First-principles data

At the DFT (PBE) level, Tl<sub>2</sub>BrI in P4/mmm, no. 123 shows a CBM effective mass of 0.35 mₑ.